Compound, Symmetry, System, Method, Remark, Result
isolated slab with 8 metal-atom layers built from bulk P42/nmc ZrO2 in the (110) orientation, -, "indexing cell: 3.6 × 3.6 × 5.2 Å, surface substitution: O → 2 F, count on each face: 2 per 26 Å² cell", r2SCAN+rVV10, not checked against measurements; it may have no barrier to the lower form; only metastable, "spacing between cation layers 1 and 2 (counted from the surface, mean of both faces) 2.742 Å; spacing between cation layers 2 and 3 (counted from the surface, mean of both faces) 2.490 Å; spacing between cation layers 3 and 4 (counted from the surface, mean of both faces) 2.555 Å; spacing between cation layers 4 and 5 (counted from the surface, mean of both faces) 2.542 Å"
SnNb3S6, "P63/mcm, No. 193", at the r2SCAN equilibrium geometry, r2SCAN with spin–orbit coupling, -, mean Fermi velocity 3.82 ×10⁵ m/s
α-cristobalite SiO2(101) surface with 4.9 single silanol groups per nm², -, "C atom (in C3H9Al; bonded to 3 H and Al; C-Al 1.96 Å; one of 2 alike) of the adsorbed product of the step O-SiMe3* + Al2Me6 → O-Al2Me5* + SiMe4 (earlier: SiMe3(NMe2) binds at O-H and loses NMe2 as HNMe2), coverage 0.61 × 10¹⁴ cm⁻²", r2SCAN on r2SCAN+rVV10 geometries, the product may have lower forms, "Bader charge of C (ground state) -0.76 e; Bader charge of C (with the core hole, counting its charge) -1.36 e; adsorbate's gain of Bader electrons with the core hole (which overstates the charge transfer) 0.06; range of the initial-state C 1s shifts over the like atoms (highest less lowest) 0.20 eV"
methyl-terminated OSG (SiCOH) with Me/Si = 1.0 (Si22C22O33H66 cell), -, "one HF molecule, at one cell's lowest site, centred 2.32 Å from the nearest atom of the undisturbed glass, closest contacts H to O 1.62 Å and F to H 2.41 Å", PBE0-D3(BJ) on r2SCAN+rVV10 geometries, not checked against measurements; the glass is a bond-switching model, "solution energy (from the free gas, negative if bound) -0.48 eV"
polar orthorhombic (Pca21) HfO2 with Ca on 3.12% of the cation sites and compensating vacancies on 1.56% of the O sites, -, "(001) film, biaxial strain ε = +2%, one quasi-random cation arrangement in a Hf31CaO63 cell", r2SCAN+rVV10, not checked against measurements, lattice constant a 5.340 Å; lattice constant b 5.122 Å; lattice constant c 5.006 Å
an interstitial O2 molecule in amorphous InGaZnO4 (cooled at 270 K/ps), -, "at a site beside a void where it rests at charge 0 as a triplet O2 molecule, with O bonded to no metal, and O bonded to In at 2.59 Å, Fermi level at the conduction band minimum, against O2 gas", DD-PBE0, "a learned potential made the glass; not checked against measurements, and a related check on crystals missed; without dispersion; one site in one model", formation energy (charge 0) 0.71 eV; formation energy (charge -1) -0.77 eV; formation energy (charge -2) -1.27 eV
bond cleavage in Mo(NH3)F2* yielding Mo(NH3)F* and F* on the Mo/N-terminated (001) facet of β-phase Mo2N, -, -, optB88-vdW//rev-vdW-DF2, the same calculation in rev-vdW-DF2 missed its lab check, activation barrier from the adsorbed reactant 0.83 eV
gas-phase reaction W(NtBu)2(OiPr)2 → W(NtBu)2(OiPr) + OiPr, -, -, ωB97M(2)//PBE0-D3(BJ), not checked against measurements, bond dissociation enthalpy at 298 K 437.6 kJ/mol